First-principles data

| Compound | Symmetry | System | Method | Average nearest-neighbor distance [Å] | Shortest N–X distance (X in the first shell) [Å] | Longest N–X distance (X = first-shell neighbor) [Å] |
|---|---|---|---|---|---|---|
| trigonal GaAlNP | P3m1 | +1.6% biaxial strain in the (0001) plane, other dimensions held | DFT (PBE) | 2.078 | 1.912 | 2.139 |